Computed values

When Ga$_3$In$_3$Se$_5$Te (space group No. 6) is calculated with LDA (remark: doubtful: it includes the strain energy of another functional's geometry), the energy of mixing from InGaTe2 and InGaSe2 in the P2/m structure is 12.01 meV/atom.